| Crystal | Symmetry | Case | Theory | Substitution energy [eV] |
|---|---|---|---|---|
| Al₃InPd₄La₂ | C222 | cadmium-for-aluminum substitution (CdAl) (5-fold site), 1 in 9 | DFT (PBEsol) | 0.97 |